Task: estimate the r2SCAN ΔSCF on HSE06 geometries result for an Al atom (bonded to 3 O at 1.78 to 1.80 Å and 1 Al at 2.70 Å; 1.5 Å from the defect's centre; 5.6 Å into the amorphous Al2O3 from the interface) at an O vacancy (charge 0; 4.2 Å into the amorphous Al2O3 from the interface) in a stack of amorphous Al2O3 with an amorphous HfO2 overlayer (remark: atoms' shifts narrowly missed their lab check; one small model of the interface; the frozen core made Al's shifts 12% off in test molecules).
Answer: core-level Al 2p binding-energy shift (relative to the same atom without the defect) -0.87 eV

Q: What does r2SCAN+rVV10//rev-vdW-DF2 give for AlCl3 adsorbed on Cl-precovered (8.6 nm⁻²) Al-terminated Al3Ta(110) (supercell area of 1.4 nm²) (remark: the same calculation in rev-vdW-DF2 missed its lab check on clean surfaces; the surface itself rearranges; the layer rearranges into a higher form than its reference, and a lower one may exist; an adsorbed state may be short-lived; the layer has a lower arrangement that the search missed; may include a further rebuilding of the surface)?
A: The adsorption energy (negative if bound) is 0.21 eV and the change in adsorption energy from the clean surface (positive if weaker) is 2.65 eV.

Q: What does r2SCAN+rVV10 give for the reaction In-O + HF → In-F + H-O of one molecule with one In-O bond in InGaZnO4 with an amorphous structure (at one 2.2 Å bond picked for a low transition state, with the attacked In bonded to 5 O, and the leaving O to 2 Zn and 2 In at angles of 103°, 104° and 105° to the bond, in the product) (remark: a learned potential made the glass; other bonds change too; the molecule falls apart with no barrier)?
A: The Bader charge of the attacked In is 1.95 e, the Bader charge of the leaving O is -1.26 e, the Bader charge of the molecule's F is -0.80 e and the Bader charge of the transferred H is 0.63 e.

Q: What does LDA give for a bilayer of ZrSSe (S-Zr-Se from the bottom) sliding from AbC AcB to AbC BaC stacking (stacking order: bottom → top, anions: uppercase) (remark: not checked against measurements)?
A: The peak interlayer shear stress (out of AbC BaC stacking) is 261 MPa.

Q: What does r2SCAN+rVV10 give for the band of the antisymmetric P-H stretch of PH2 bonded to Si (one mode per cell) at the reacting site after the step PH3(g) → PH2* + H* (at the two atoms of one dimer (bare Si and bare Si)) on clean Si0.25Ge0.75(001)-(2×1) surface (2.5 nm² surface cell) (remark: the product may have lower forms)?
A: The mean length of the stretching bonds is 1.424 Å and the Cartesian force constant between the bond's two atoms (along the bond) is 19.5 eV/Å².

Q: What does r2SCAN+rVV10 give for the band of the rock of CH3 bonded to Si (4 modes per cell) at the reacting site after the step O-H* + SiMe2(NMe2)2 → O-SiMe2(NMe2)* + HNMe2 on OH-terminated α-Al2O3(0001) with 15.3 bridging OH nm⁻² (1.4 nm² surface cell) (remark: not checked against measurements; the product may have lower forms)?
A: The infrared intensity (per cell, field normal to the surface) is 12 km/mol.

Q: What does harmonic transition-state theory on rev-vdW-DF2 give for the reaction RuCp2* → Ru(cyclo[CCHCHCHCH])(Cp)* + H* on Ru(10-15) precovered with 8.9 O per nm² (supercell area of 1.69 nm²) (remark: this method missed its lab check on clean surfaces' barriers; the layer rearranges into a higher form than its reference, and a lower one may exist; an adsorbate's ring lies on the surface, and has nearly left its metal; the layer has a lower arrangement that the search missed; the search may have missed a lower arrangement of the layer; may be too fast, as any rise to the separated fragments isn't counted)?
A: The log10 of the forward rate constant in s⁻¹ (200 °C) is 6.4, the log10 of the forward rate constant in s⁻¹ (300 °C) is 7.8 and the log10 of the forward rate constant in s⁻¹ (400 °C) is 8.7.

Q: What does r2SCAN give for the (Mo_W–H_i) defect complex in 2H-WS2 (P6_3/mmc, #194) (2H polytype, at the measured lattice, charge 0, Cs symmetry, local vibrational mode: the 4th highest of 4, mostly of atoms other than the defect's H, in a phonon gap) (remark: its lab check passed, but had no case like this)?
A: The harmonic wavenumber is 239 cm-1, the harmonic wavenumber (D in place of the defect's H) is 233 cm-1 and the harmonic wavenumber (³⁴S in place of ³²S at an S 1.40 Å from the defect's H) is 234 cm-1.

Task: estimate the r2SCAN on HSE06 geometries result for the (W_Hf–Va_O) defect complex in monoclinic HfO2 (P2_1/c, #14) (charge -1, spin 3/2, on the O site with 3 Hf at a mean 2.08 Å, about C1 symmetry, nucleus: O with 2 Hf at 2.03 to 2.13 Å and 1 W at 2.07 Å, 2.07 Å from the atom with the most spin).
Answer: quadrupole coupling eQVzz/h of ¹⁷O -2.14 MHz and net spin on the atom (in its Voronoi cell) 0.127 electrons

Task: estimate the LAK with a full core hole on r2SCAN geometries result for an O atom (neighbours Zn at 1.91 Å (which has 4 O), Zn at 2.01 Å (5 O), Zn at 2.06 Å (4 O), In at 2.12 Å (6 O)) in amorphous InZnO_x (In/Zn = 1/2) (quenched structure 7, no defects, broadening of 1 eV, energy axis shifted so the ZnO peak matches experiment) (remark: such values missed their lab check; a learned potential made the glass).
Answer: peak energy of the O K-edge absorption (5th of 5 peaks) 546.9 eV

Task: estimate the r2SCAN result for oxygen vacancy (V_O) in the vicinity of the Al2SiO5/GaN(0001) interface (3.3 Å into the amorphous Al2SiO5 from interface 2, the N face, (000-1), of GaN against Al2SiO5, at a site bonded to 1 Al + 1 Si, Fermi level at the VBM of GaN, against O2 molecules) (remark: one site in one model; a nearby site is lower; a lower state of another sort isn't counted; not checked against measurements).
Answer: formation energy (charge +1) 4.74 eV

Q: What does RPBE on rescaled r2SCAN geometries give for a freestanding 0.71 nm (111) film of Au (Fm-3m, #225) (3-atomic-layer slab, ordered Cl adsorption on the top side at a coverage of 6.8 × 10¹⁴ atoms/cm², conduction along [10-1] at 300 K) (remark: not checked against measurements; the adsorbed atoms are so close that they probably repel and overlap)?
A: The ballistic conductance per width is 6.00 G₀/nm, the ballistic conductance per cross-sectional area is 0.639 ×10¹⁵ S/m², the ratio to the bulk's ballistic conductance per area is 0.732, the ratio to the bulk's conductivity (at the same constant relaxation time) is 0.466 and the ratio to the clean film's ballistic conductance (along the same crystal direction) is 0.686.

Task: estimate the DD-r2SCAN result for a vacancy of N in h-BN (P63/mmc) (net spin 0 μB at charge +1 and 1 μB at charge 0) (remark: such values missed their lab check).
Answer: relaxation energy (charge +1, from the geometry of charge 0) 1.08 eV, Huang Rhys factor (charge +1, from the geometry of charge 0) 21, effective phonon energy (charge +1, along the +1/0 configuration coordinate) 47 meV, relaxation energy (charge 0, from the geometry of charge +1) 0.69 eV, Huang Rhys factor (charge 0, from the geometry of charge +1) 13 and effective phonon energy (charge 0, along the +1/0 configuration coordinate) 44 meV

Q: What does HSE06 on r2SCAN geometries give for an O atom (bonded to 2 Ga and 1 Zn at 1.83 to 1.94 Å) (the higher in coupling of 2 such) in amorphous Ga-Zn oxide (Ga:Zn = 2:1) (defect-free, quenched sample 4) (remark: such values missed their lab check; a learned potential made the glass)?
A: The quadrupole coupling C_Q of ¹⁷O is 5.96 MHz.

Task: estimate the HSE06 result for interstitial H near the interface of pseudomorphic Si on Si0.75Ge0.25(001) (6.8 Å into the Si from interface 1, bonded to 2 Si at charge +1, bonded to 1 Si at charge -1) (remark: one site in one model; its depth differs with its charge; this method missed its lab check; includes rebonding).
Answer: mass-weighted displacement ΔQ between the charge states (+1/-1) 6.1 amu^½ Å

Task: estimate the r2SCAN-D4/SMD//B3LYP-D4 result for H2O2-mediated Hf–O bond scission in the HfO2 model cluster Hf(OH)2F-OHf(OH)3 in water without cleavage of the etchant's O–O bond (3 additional explicit water molecules, 1 M etchant, alternative to the lowest pathway found, incoming group binds to the metal first) (remark: this method missed its lab check; the metal has fewer neighbors than in many solids, so may react far more easily than its film; the metal may hold too few waters; ωB97M-V's barriers on metals are below measured ones; forms with a further bridge, which can be much lower, were left out).
Answer: Gibbs energy barrier at 25 °C (largest rise from the reactants or any minimum reached first) 63.1 kJ/mol